Computed values

With r2SCAN meta-GGA, we obtain for the Ta₅Ge₃ (001) surface in I4/mcm, tetragonal (top layer 2 Ta, then Ge) a work function Φ of 4.06 eV.